First-principles data

With DFT-r2SCAN, we obtain for NiAl (CsCl structure) Σ3 (112)[1-10] STGB containing Ni substituted for Al (with 1.24 solute atoms per square nanometre) a d_min(Ni-Al) of 2.37 Å, a minimum Ni-Ni distance of 2.47 Å and a normal expansion relative to the clean grain boundary of -0.03 Å.

Calculations on Ni_Ru at the Σ5(310)[001] STGB in RuAl (CsCl structure) (with 1.18 solute atoms per square nanometre) with DFT-r2SCAN (remark: the solute's site lies off the boundary plane) yield a d_min(Ni-Al) of 2.55 Å, a d_min(Ni-Ru) of 2.94 Å, a Bader charge on the nickel solute of -0.99 e and a normal expansion relative to the clean grain boundary of 0.00 Å.

Calculations on Ni substituting for Al at the (101)[010] symmetric tilt grain boundary in θ-CuAl2 (1.08 solute atoms per nm²) with DFT-r2SCAN (remark: a lower structure of the clean boundary exists) yield a d_min(Ni-Al) of 2.37 Å, a d_min(Ni-Cu) of 2.51 Å and a normal expansion relative to the clean grain boundary of -0.05 Å.